DFT results

At the DD-PBE0 on HSE06 geometries level, Ca on Al's site next to a vacancy of N in wurtzite AlN (P63mc) (charge +1, spin 1/2, about Cs symmetry, nucleus: Al with 4 N at 1.85 to 1.91 Å, 2.94 Å from the atom with the most spin, mean of 2 alike) shows a ²⁷Al quadrupolar coupling constant of -3.94 MHz and a Voronoi spin population of the atom of 0.004 electrons.

At the r2SCAN ΔSCF on r2SCAN+rVV10 geometries level, an N atom (in C9H17N2Zr; bonded to 2 C and Zr, and to Ti of the surface) of reacted ZrCp(NMe2)3 (split into C9H17N2Zr (on Si and Ti) and C2H6N (on Ti)) on clean (001) face of TiSi2 in the C54 structure (θ = 0.64 nm⁻²) (remark: its lab check passed, but had no case like this; the thin slab distorts; the surface is metastable, as it has a lower form; other products may be lower) shows a N 1s core-level binding energy relative to EF (calibrated against one experimental peak) of 398.38 eV.

According to DFT (r2SCAN), an O atom (bonded to 1 Ga and 3 Zn; 2.86 Å from the defect) at an O vacancy holding one H (charge +1; as H on metal; the missing O was bonded to 4 Zn; nearest metals Zn at 1.9 Å, Zn at 2.0 Å, Zn at 2.0 Å, Zn at 2.4 Å and Zn at 3.1 Å) in a-GaZnO (Ga:Zn = 1:5) (remark: not checked against measurements; a learned potential made the glass; without the cell's charged background, about 0.2 eV higher per unit of positive charge; with the core hole its sign may differ) has an initial-state ΔBE(O 1s) vs. the O mean in the defect-free film of -0.23 eV and a defect-induced initial-state shift in the O 1s binding energy of the same atom of 0.14 eV.

At the r2SCAN molecular dynamics level, the recoil ejection of O from the surface of initially bare Al(110), then modified (added O: 4.4 per nm²) (kick along the outward normal to the O atom, which has 2 O-Al bonds to the surface and is outermost, 0.90 nm² cell at 0 K, one trajectory after a recoil of 10.63 eV) shows a normal translational energy En of O at time 62.41 fs of 0.84 eV, a normal translational energy En of O at time 79.08 fs of 0.58 eV and a normal translational energy En of O at time 100.08 fs of 0.39 eV.